At the DFT-r2SCAN level, Ce2Pa2O7 [#227] shows a magnetic moment of 0.0 μB/atom.